Simulation summary

Compound; Case; Theory; Remark; Net p spin on the atom (in its PAW sphere) [electrons]
m-zirconia; magnesium dopant on a zirconium site adjacent to an oxygen vacancy defect, charge +1, spin 1/2, on the O site with 3 Zr at a mean 2.09 Å, about C1 symmetry, nucleus: O with 2 Zr at 2.01 to 2.12 Å and 1 Mg at 2.12 Å, 2.57 Å from the atom with the most spin; hybrid DFT (HSE06); this charge is never the stable one; 0.064
corundum (alumina); silicon dopant on an aluminum site adjacent to a silicon dopant on an aluminum site, charge +1, spin 1/2, about C1 symmetry, nucleus: O with 3 Al at 1.80 to 1.91 Å, 2.3 Å from the atom with the most spin; hybrid DFT (HSE06); this charge is never the stable one; 0.052
m-hafnium oxide; magnesium dopant on a hafnium site adjacent to a tantalum dopant on a hafnium site, charge 0, spin 1/2, about C1 symmetry, nucleus: O with 1 Mg at 2.16 Å and 2 Hf at 2.17 to 2.23 Å, with the most spin; hybrid DFT (HSE06); this charge is never the stable one; 0.689
w-aluminum nitride; calcium dopant on an aluminum site adjacent to a lithium dopant on an aluminum site, charge 0, spin 1/2, about C1 symmetry, nucleus: N with 1 N at 1.39 Å, 2 Al at 1.95 to 1.96 Å and 1 Li at 1.96 Å, 1.39 Å from the atom with the most spin; hybrid DFT (HSE06); -; 0.268
α-quartz germanium dioxide; hafnium dopant on a germanium site adjacent to a silicon dopant on a germanium site, charge +1, spin 1/2, about C1 symmetry, nucleus: O with 1 Si at 1.69 Å and 1 Hf at 2.10 Å, with the most spin; hybrid DFT (HSE06); HSE06, which gave the structure, may spread the hole too far; 0.612